At the DFT (r2SCAN) level, Cd₃Sn₂Te₅ in C2/m shows an electronic DOS in a window of about ±0.2 eV centered on the Fermi energy of 0.182 states/eV per atom.
At the DFT (r2SCAN) level, CoNiPt₄ in P4/mmm ([100] axis strained by +2.25%, remaining dimensions unchanged) shows an electronic DOS in a window of about ±0.2 eV centered on the Fermi energy of 0.800 states/eV per atom, a spin polarization P close to the Fermi level of -54.04 %, a largest local magnetic moment (spin contribution) of 2.256 Bohr magnetons, a strain energy of 9.047 meV per atom and a uniaxial tensile stress (negative in compression) of 8.680 GPa.
According to hybrid DFT (HSE06), RuTi₃ in Immm has an electronic DOS in a window of about ±0.2 eV centered on the Fermi energy of 0.741 states/eV per atom, a mean Fermi velocity ⟨vF⟩ of 3.173 10⁵ m/s, a G_VRH of 92.10 GPa, a Hill-averaged Young's modulus of 232.9 GPa, a Voigt-Reuss-Hill Poisson ratio ν_VRH of 0.264 and a speed of sound (longitudinal, polycrystalline) of 6.644 km s⁻¹.
At the hybrid DFT (HSE06) level, MoPt in Pmma (+0.5% [001] uniaxial strain) shows an electronic DOS in a window of about ±0.2 eV centered on the Fermi energy of 0.396 states/eV per atom, a mean Fermi velocity ⟨vF⟩ of 5.865 10⁵ m/s, a strain energy of 0.512 meV per atom and a uniaxial tensile stress (negative in compression) of 2.231 GPa.
According to MS-PBEl, Mo₅NbTi₂ in I4/mmm (constrained to the NbW₂Mo₅ lattice) has an electronic DOS in a window of about ±0.2 eV centered on the Fermi energy of 1.063 states/eV per atom.
At the DFT-PBEsol level, AlCuYZn in R3m (constrained to the CaCuZnAl lattice) shows an electronic DOS in a window of about ±0.2 eV centered on the Fermi energy of 0.576 states/eV per atom, a mean Fermi velocity ⟨vF⟩ of 4.829 10⁵ m/s, an orientationally averaged unscreened plasma frequency of 4.801 eV, a Drude ħω_p (ab-plane component) of 5.243 eV, a free-carrier plasma energy in the c direction of 3.763 eV and a directionally averaged resistivity–mean free path product of 13.83 10⁻¹⁶ Ω m².
According to MS1, TiRu2 in Fd-3m (on the lattice of TiCo2) has an electronic DOS in a window of about ±0.2 eV centered on the Fermi energy of 0.909 states/eV per atom.
According to MGGAC, MgNScZr₂ in P4/mmm has an electronic DOS in a window of about ±0.2 eV centered on the Fermi energy of 0.431 states/eV per atom.
At the optB88-vdW level, ScAg2In4 in P4/mmm shows an electronic DOS in a window of about ±0.2 eV centered on the Fermi energy of 0.434 states/eV per atom.
At the DFT-PBEsol level, GeSn in Pmma (on the lattice of SiSn) shows an electronic DOS in a window of about ±0.2 eV centered on the Fermi energy of 0.073 states/eV per atom.
At the hybrid DFT (HSE06) level, Cu₂Ni in C2/m (constrained to the PtCu₂ lattice) shows an electronic DOS in a window of about ±0.2 eV centered on the Fermi energy of 0.312 states/eV per atom.
At the DFT (LDA) level, Pd₂Ta in Immm (under biaxial strain of +3.6% in the (001) plane, other dimensions fixed) (remark: doubtful: the average over energy may be far from the value at the Fermi level itself, and can even change the other way) shows an electronic DOS in a window of about ±0.2 eV centered on the Fermi energy of 0.623 states/eV per atom.